Computed values

* Hf₃AlN(001) on a Ti₂AlN(0001) substrate: r²SCAN+rVV10 work of interfacial separation 3.89 J m-2, shortest distance across the interface 2.67 Å, work function difference (film minus the substrate) -0.836 eV
* Hf₂Te(001) on a LaMg(110) substrate: r²SCAN+rVV10 work of interfacial separation 1.48 J m-2, shortest distance across the interface 2.92 Å, work function difference (film minus the substrate) 0.209 eV
* tetragonal MoO₂(101) on a W₂B(101) substrate: r²SCAN+rVV10 work of interfacial separation 3.87 J m-2, shortest distance across the interface 1.93 Å
* Ge₂ON₂(110) on an AlP(110) substrate: r²SCAN+rVV10 work of interfacial separation 1.50 J m-2, shortest distance across the interface 1.74 Å, potential step due to the interface dipole -0.0638 eV